Computed values

Calculations on an α-FeSi2/GaN(10-10) Schottky junction with r2SCAN yield a specific interfacial energy of 1.45 J/m2.
Calculations on a CoPt3/ZnO(000-1) Schottky junction with r2SCAN yield a specific interfacial energy of 1.67 J/m2.
Calculations on a LaSi/Si(001) Schottky junction, with Mo segregated at the interface with r2SCAN yield a specific interfacial energy of 0.52 J/m2.
With r2SCAN, we obtain for a ScSi/Ga2AsSb(110) Schottky junction a specific interfacial energy of 0.23 J/m2.
With r2SCAN, we obtain for MgPd on c-BN(110) a specific interfacial energy of 3.43 J/m2.
Calculations on a NbPtSi/3C-SiC(001) Schottky junction with r2SCAN yield a specific interfacial energy of 1.71 J/m2.
Calculations on a PdSi/Si(001) Schottky junction, with Te segregated at the interface with r2SCAN yield a specific interfacial energy of 1.07 J/m2.
With r2SCAN, we obtain for a Ti3Pt5/6H-SiC(0001) Schottky junction a specific interfacial energy of 1.65 J/m2.
With r2SCAN, we obtain for a V/CdZnTe2(110) Schottky junction a specific interfacial energy of 0.71 J/m2.
With r2SCAN, we obtain for an YS/InAs(110) Schottky junction a specific interfacial energy of 0.36 J/m2.
With r2SCAN, we obtain for a CaAu5/GaN(000-1) Schottky junction a specific interfacial energy of 0.63 J/m2.
Calculations on Hf2Ga on diamond(110) with r2SCAN yield a specific interfacial energy of 2.87 J/m2.
Calculations on VIr3 on 3C-SiC(110) with r2SCAN yield a specific interfacial energy of 2.30 J/m2.
Calculations on a Nb5Si3/GaN(0001) Schottky junction with r2SCAN yield a specific interfacial energy of 1.89 J/m2.
With r2SCAN, we obtain for a Zr2Rh/4H-SiC(000-1) Schottky junction a specific interfacial energy of 0.95 J/m2.
With r2SCAN, we obtain for a Ti3Rh5/GaN(000-1) Schottky junction a specific interfacial energy of 1.66 J/m2.
With r2SCAN, we obtain for a Nb2Se/Si(111) Schottky junction a specific interfacial energy of 0.47 J/m2.
Calculations on a Sc3In/Si(110) Schottky junction with r2SCAN yield a specific interfacial energy of -1.04 J/m2.
With r2SCAN, we obtain for a Ta5Si3/β-Ga2O3(001) Schottky junction a specific interfacial energy of 1.51 J/m2.
With r2SCAN, we obtain for a Ti3AlC2/AlN(10-10) Schottky junction a specific interfacial energy of 0.77 J/m2.
Calculations on an ErS/ZnO(10-10) Schottky junction with r2SCAN yield a specific interfacial energy of -2.91 J/m2.
Calculations on an ErSi/Si(110) Schottky junction, with Sb segregated at the interface with r2SCAN yield a specific interfacial energy of 0.99 J/m2.
Calculations on Ca2In on CdZnTe2(110) with r2SCAN yield a specific interfacial energy of -1.63 J/m2.
Calculations on a Ti2Ga/InAlP2(110) Schottky junction with r2SCAN yield a specific interfacial energy of 0.08 J/m2.